Computed values

PBEsol predicts that chalcopyrite AgInSe2 has a heat of formation of -0.4 eV/atom. In the lab, AgInSe2 (I-42d) shows a formation enthalpy of -0.6265 eV/atom.

PBE gives ordered In0.75Ga0.25P0.5As0.5 (Pm) a heat of formation of -0.2 eV/atom.

r²SCAN predicts that Hf2Nb2CN3 (Pm) has a heat of formation of -1.5 eV/atom.

PBEsol gives Tl3AsS3 (R3m) a heat of formation of -0.3 eV/atom.

LDA predicts that GeTe (F-43m) has a heat of formation of 0.3 eV/atom. Experiment gives GeTe (R3m) a formation enthalpy of -32.64 kJ/mol (298 K).

r²SCAN+rVV10 gives SnPbSi2O8 (Pmmm) (remark: doubtful: it includes the strain energy of another functional's geometry) a heat of formation of -2.1 eV/atom.

LDA gives ordered Ga0.5Al0.5Sb (R3m) (remark: doubtful: it includes the strain energy of another functional's geometry) a heat of formation of -0.1 eV/atom.

LDA gives Zn2SbBr (R3m) a heat of formation of -0.2 eV/atom.

rVV10 predicts that a 2D sheet of PbZrSe2Te has a heat of formation of -0.7 eV/atom.

PET-OMat-S (machine-learned potential) gives PdIrSi (Amm2) a heat of formation of -0.5 eV/atom.

MACE-MPA-0 (machine-learned potential) predicts that Zn3SSe2 (I-4m2) has a heat of formation of -0.7 eV/atom.

PET-OMat-S (machine-learned potential) gives NbV (Pm-3m) a heat of formation of 0.1 eV/atom.

SevenNet-0 (machine-learned potential) gives ordered K0.5Na0.5BiO3 (R3) a heat of formation of -1.2 eV/atom.

PBE predicts that InGa2AlSb4 (Pm) has a heat of formation of -0.1 eV/atom.

PBEsol gives Ti3VSi3Ge (Pm) a heat of formation of -0.5 eV/atom.

MACE-MPA-0 (machine-learned potential) predicts that ordered Mg0.5Zn0.5SnO3 (Cm) has a heat of formation of -1.9 eV/atom.